Calculated properties

[DFT-r2SCAN] Ag2ZnGeSeTe3 [Cm]: DOS within ~0.2 eV of E_F = 0.056 states/eV per atom
[LAK] ordered Mg₁.₅Zn₀.₅Au [P4/mmm]: DOS within ~0.2 eV of E_F = 0.258 states/eV per atom
[DFT (LDA)] Sc₆TaSbO₂ [Fm3̄m], fixed Sc₆TaNbO₂ cell: DOS within ~0.2 eV of E_F = 1.089 states/eV per atom
[r²SCAN+rVV10] ordered Zr₀.₅Ti₀.₅Te₂ [P2/m], +2.4% (100) biaxial strain, out-of-plane dimension fixed: DOS within ~0.2 eV of E_F = 0.318 states/eV per atom
[WC] TaTi₂ [Cmmm]: DOS within ~0.2 eV of E_F = 2.053 states/eV per atom
[DFT-r2SCAN] InTeS [Cmcm], at 1.5 GPa: DOS within ~0.2 eV of E_F = 0.199 states/eV per atom
[DFT-HSE06] BaIr2B2 [Fddd]: DOS within ~0.2 eV of E_F = 0.143 states/eV per atom
[r²SCAN+rVV10] Pt₅Pb [Cmmm]: DOS within ~0.2 eV of E_F = 0.866 states/eV per atom
[SOGGA] Hf₂InN [R3̄m]: DOS within ~0.2 eV of E_F = 0.355 states/eV per atom, mean Fermi speed = 4.760 10⁵ m/s
[r²SCAN+rVV10] SnCd₃Se₂Te₂ [R3m]: DOS within ~0.2 eV of E_F = 0.135 states/eV per atom
[DFT-PBEsol] Bi2O2Te [I4/mmm], +3% uniaxial strain along [001], other dimensions held: DOS within ~0.2 eV of E_F = 0.074 states/eV per atom, E_strained − E_unstrained = 5.475 meV per atom, uniaxial stress (tension positive) = 2.877 GPa
[revTPSS] Ti₆C [Cmmm]: DOS within ~0.2 eV of E_F = 0.781 states/eV per atom
[DFT-HSE06] BaPt4Cd [F-43m]: DOS within ~0.2 eV of E_F = 0.472 states/eV per atom
[DFT-r2SCAN] TaHfSi₂P₂ [P4mm], fixed TaNbSi₂P₂ cell: DOS within ~0.2 eV of E_F = 0.196 states/eV per atom, direction-averaged Drude plasma frequency = 4.140 eV, ħω_p,ab = 4.807 eV, ħω_p,c = 2.282 eV, bulk resistivity × MFP, directional mean = 21.33 10⁻¹⁶ Ω m², (ρλ)_ab = 16.38 10⁻¹⁶ Ω m²
[DFT-HSE06] LaYCd₂ [Fm3̄m]: DOS within ~0.2 eV of E_F = 0.930 states/eV per atom, mean Fermi speed = 3.407 10⁵ m/s
[r²SCAN+rVV10] Ti2ZnN [P63/mmc]: DOS within ~0.2 eV of E_F = 0.490 states/eV per atom